Simulation summary

Formula	Space group	Functional	Exfoliation energy normalised by in-plane area [meV Å⁻²]
hexagonal AsTeCl	P63mc	r2SCAN+D4	21.1